DFT results

Compound  Space group  Case  Functional  Remark  Surface energy [J/m²]
AgGa₂Pd₂Sc (10-10)  P-3m1  7.6 Å thick film  OFR2  doubtful: it includes the strain energy of another functional's geometry  1.5
O₆PoPtSr (11-20)  P312  10.8 Å thick film  rMS-RPBEl  doubtful: it includes the strain energy of another functional's geometry  1.1
BiCaCu (10-10)  P-62m  18.6 Å thick film  r2SCAN+D3(BJ)-ATM  -  0.9
AuIrSn₄ (101)  P4/mmm  3.8 Å thick film  PET-OMat-S (machine-learned potential)  -  0.5
IrOTi₃ (110)  Cmcm  8.6 Å thick film  HSE12s  doubtful: it includes the strain energy of another functional's geometry  2.4
CuIr (010)  C2/m  8.0 Å thick film  r²SCAN  -  2.2
Al₃Pt (100)  Pnma  10.2 Å thick film  PBEsol  -  1.7
Au₃Ca₂Y (010)  Cmmm  7.6 Å thick film  r²SCAN  -  0.7
Pb2SeTe  Pmmn  (100) surface, 4.4 Å film  HSE12  doubtful: it includes the strain energy of another functional's geometry  0.2
Al₂As₃In (010)  Cc  18.5 Å thick film  r²SCAN  -  0.7
Mg₂O₃Zn (010)  Ama2  4.0 Å thick film  HSE06  -  0.9
CuHfNS  R-3m  (11-20) surface, 5.4 Å film  PET-OMat-S (machine-learned potential)  -  1.1
CuGaV₂ (001)  P2₁/m  8.3 Å thick film  HISS  doubtful: it includes the strain energy of another functional's geometry  1.5
Cu₂GeS₃ (010)  Imm2  22.1 Å thick film  r2SCAN+SOC  doubtful: it includes the strain energy of another functional's geometry  0.4
NiSb₂Tb (100)  P4/nmm  4.3 Å thick film  MACE-MPA-0 (machine-learned potential)  -  0.7
Al₅BaSc₄ (101)  P4/mmm  13.6 Å thick film  PET-MAD-S 1.6 (machine-learned potential)  -  1.3
AsPdRu (110)  F-43m  10.1 Å thick film  r2SCAN+SOC  doubtful: it includes the strain energy of another functional's geometry  1.5
Pd₇V (100)  I4/mmm  3.9 Å thick film  r²SCAN  -  1.7
SrZn2Ge2  P4/nmm  (100) surface, 6.5 Å film  PBEsol  -  0.9
Rh₂YZn₂ (100)  P4/mbm  10.8 Å thick film  rev-vdW-DF2  doubtful: it includes the strain energy of another functional's geometry  2.0
AsLiSSe (010)  Cm  10.6 Å thick film  PET-OMat-S+D3(BJ) (machine-learned potential)  -  0.4
AgAl3  Pmmn  (100) surface, 4.4 Å film  MACE-MPA-0 (machine-learned potential)  -  0.9
AgAlZr (10-10)  P-62m  11.7 Å thick film  r2SCAN+SOC  doubtful: it includes the strain energy of another functional's geometry  1.9
AuCu₂S₄Si (100)  I-42m  10.7 Å thick film  r2SCAN+SOC  doubtful: it includes the strain energy of another functional's geometry  0.5